According to HSE06 on r2SCAN geometries, a Ga atom (bonded to 4 O and 1 H; to 4 O without the defect; 1.74 Å from the defect) at an O vacancy with two H 2.7 and 4.2 Å away (charge +2; as one H on metal and a hydroxyl; the missing O was bonded to 3 Ga; the metals nearest to the vacant site are Ga at 2.0 Å, Ga at 2.1 Å, Ga at 2.4 Å, Ga at 2.8 Å and Ga at 3.4 Å) in amorphous oxide of Ga and Zn in the atomic ratio 5:1 (remark: such values missed their lab check; a learned potential made the glass; the sign means little, as η is near 1) has a gallium-71 quadrupolar coupling C_Q of -18.5 MHz. According to HSE06 on r2SCAN geometries, a Ga atom (bonded to 5 O; 2.59 Å from the defect) at interstitial H (charge -1; as a hydroxyl; nearest metals Ga at 2.4 Å, Ga at 2.6 Å, Ga at 2.9 Å, Zn at 3.0 Å and Ga at 3.1 Å) in amorphous Ga-Zn oxide (Ga:Zn = 2:1) (remark: such values missed their lab check; a learned potential made the glass; metals trap two of the electrons) has a gallium-71 quadrupolar coupling C_Q of -10.3 MHz.